Computed values

Calculations on a free-standing (100) slab of antipolar orthorhombic (Pbca) Hf0.5Zr0.5O2 with 6 cation layers (indexed with a = 10.0 Å, b = 5.2 Å, c = 5.1 Å, alternating Hf/Zr layers, coverage of 2 HF per 27 Å² surface cell on each side) with r2SCAN on r2SCAN+rVV10 geometries (remark: not checked against measurements; the bare film is only metastable) yield an adsorption energy per HF relative to the bare film (negative if favorable) of -2.405 eV.

Calculations on an unsupported 6-cation-layer (100) slab cleaved from ferroelectric o-HfO2 (Pca21) (polar axis along c, each face with 1 extra O in peroxide form per 25 Å² surface cell) with PBEsol on r2SCAN+rVV10 geometries (remark: not checked against measurements; the bare film is only metastable) yield an energy of the peroxide-bearing film minus that of the bare film and the O2 consumed, per added O of -0.065 eV.

Calculations on an unsupported 6-cation-layer ZrO2 (100) slab cleaved from the centrosymmetric orthorhombic Pbcn phase (indexed with a = 5.0 Å, b = 5.6 Å, c = 5.2 Å, 1 × (O → NH) per 29 Å² on each surface) with LDA on r2SCAN+rVV10 geometries (remark: not checked against measurements; the Pbcn crystal isn't quite a minimum; the bare film is only metastable; it may have no barrier to the lower form; only metastable) yield a formation energy per NH replacing one O of the pristine slab, using NH3 and producing H2O (negative if favorable) of 0.832 eV.